DFT results

1. amorphous 1:4:1 indium-gallium-zinc oxide, O atom (bonded to 1 In, 2 Ga and 1 Zn; 2.52 Å from the defect) at interstitial H (charge -1; as H on metal; nearest metals Zn at 1.8 Å, In at 1.9 Å, Ga at 2.9 Å, Zn at 2.9 Å and In at 3.1 Å): r2SCAN (remark: such values missed their lab check; a learned potential made the glass; usually not the lowest form at this charge) C_Q (e²qQ/h) of ¹⁷O 2.25 MHz, asymmetry η_Q of the quadrupole coupling tensor 0.53